Task: estimate the GGA-PBEsol result for Ca2Nb2O7 (C2/m) (-1% biaxial strain in the (001) plane) (remark: doubtful).
Answer: mean electron effective mass 2.59 electron masses

Task: estimate the SCAN result for Li4LuSc3Te8 (C2/m).
Answer: mean electron effective mass 0.40 electron masses

Task: estimate the r²SCAN+D4 result for C$_7$H$_5$NS$_5$ (P$\bar{1}$, triclinic) (-1.5% uniaxial strain along [100]).
Answer: mean electron effective mass 1.67 electron masses

Task: estimate the rVV10 result for BTe$_3$O$_3$F$_{15}$ (P6$_3$/m, hexagonal) (+1.5% biaxial strain in the (0001) plane).
Answer: mean electron effective mass 1.20 electron masses

Q: What does HSE12 give for C10H2I2O2S2 (P21/c)?
A: The mean electron effective mass is 2.73 electron masses.

Q: What does r²SCAN+D3(BJ) give for C$_3$H$_3$BrO$_2$ (Cmc2$_1$, orthorhombic) (at 2 GPa) (remark: doubtful)?
A: The mean electron effective mass is 2.66 electron masses.

Task: estimate the HISS result for In$_6$GaP$_7$ (R3, rhombohedral).
Answer: mean electron effective mass 0.11 electron masses

Q: What does r²SCAN+rVV10 give for C$_{10}$H$_{10}$O$_2$S$_2$ (C2/c, monoclinic) (+1.5% biaxial strain in the (010) plane, other dimensions held)?
A: The mean electron effective mass is 2.38 electron masses.

Task: estimate the DFT-LDA result for TiPdPb (F$\bar{4}$3m, cubic).
Answer: mean electron effective mass 0.85 electron masses

Q: What does r²SCAN+D3(BJ) give for beta-V$_2$O$_5$ (+3% uniaxial strain along [010]) (remark: doubtful: the result may have an error that comes from the set-up or the analysis)?
A: The mean electron effective mass is 1.20 electron masses.

Q: What does DFT-LDA give for AlBiO$_3$ (C2/m, monoclinic) (+2% biaxial strain in the (001) plane)?
A: The mean electron effective mass is 0.77 electron masses.

Q: What does HSE06 hybrid DFT give for Mg$_2$PbZnTe$_4$ (Cm, monoclinic)?
A: The mean electron effective mass is 0.34 electron masses.